Calculated properties

compound & symmetry & method & result & expt. \\
\hline
PrMnO3 & Pnma & r2SCAN+U & calculated density 6.63 g/cc; DOS at the Fermi level 0.034 per eV per atom & - \\
Ag4IrO4 & I422 & r2SCAN & calculated density 8.80 g/cc; energy above the lowest-energy combination of other phases 145 meV/atom; atomisation energy per atom 3.60 eV per atom; DOS at the Fermi level 0.17 per eV per atom & - \\
WRh3 & P63/mmc & PBE & calculated density 14.26 g/cc; energy above the lowest-energy combination of other phases -199 meV/atom; atomisation energy per atom 6.68 eV per atom; DOS at the Fermi level 0.83 per eV per atom & - \\
TiNi2Be & R-3m & r2SCAN & calculated density 6.45 g/cc; atomisation energy per atom 4.85 eV per atom; DOS at the Fermi level 0.57 per eV per atom & - \\
KBrO3 & R3m & PBE & calculated density 2.96 g/cc; energy above the lowest-energy combination of other phases 87 meV/atom; atomisation energy per atom 2.95 eV per atom & density = 3.27 g/cm³ (hexagonal, 298 K) \\
SrGdPt8B2 & P6/mmm & r2SCAN & calculated density 15.41 g/cc; atomisation energy per atom 6.07 eV per atom; DOS at the Fermi level 0.31 per eV per atom & - \\
P2TeO4F6 & Fdd2 & r2SCAN & calculated density 2.78 g/cc; energy above the lowest-energy combination of other phases -8 meV/atom; atomisation energy per atom 4.32 eV per atom & - \\
Sr2HfSe4 & No. 55 & r2SCAN+rVV10 & calculated density 5.70 g/cc; energy above the lowest-energy combination of other phases 38 meV/atom; atomisation energy per atom 5.04 eV per atom & - \\
Ra4Ba4PbGe3 & No. 6 & r2SCAN+rVV10 & calculated density 6.28 g/cc; energy above the lowest-energy combination of other phases -6 meV/atom; atomisation energy per atom 3.19 eV per atom & - \\
KSrRuO4 & No. 129 & r2SCAN & calculated density 4.93 g/cc; atomisation energy per atom 4.84 eV per atom & - \\
ZnScInS4 & No. 74 & r2SCAN & calculated density 3.97 g/cc; energy above the lowest-energy combination of other phases 20 meV/atom; atomisation energy per atom 4.14 eV per atom & - \\
AgMnCl3 & No. 12 & r2SCAN+U+rVV10 & calculated density 3.99 g/cc; energy above the lowest-energy combination of other phases 37 meV/atom & - \\